{"compound": "Ca4GeTe5", "space_group": "#79", "method": "DFT-r2SCAN", "enthalpy of formation [eV per atom]": -1.51}
{"compound": "Li3ClI2", "space_group": "#44", "system": "(100) surface plane, 4.3 Å slab", "method": "BEEF-vdW", "remark": "doubtful: it includes the strain energy of another functional's geometry", "surface energy [J m-2]": 0.15}
{"compound": "Co3Si", "space_group": "#225", "system": "neutral Si-on-Co antisite (next to 8 Co), supercell of 32 atoms", "method": "DFT-PBEsol", "N(E) within ~0.4 eV of EF [states/eV per atom]": 1.187, "spin polarization P close to the Fermi level [%]": -61.25, "total spin magnetic moment of the cell [Bohr magnetons]": 25.94, "maximum atom-resolved spin moment [Bohr magnetons]": 1.398}
{"compound": "MgCd5Te6", "space_group": "#115", "system": "neutral interstitial Cd, relative to the pure elements, supercell of 24 atoms", "method": "r²SCAN+D3(BJ)", "remark": "doubtful", "formation energy E_f [eV]": 1.85}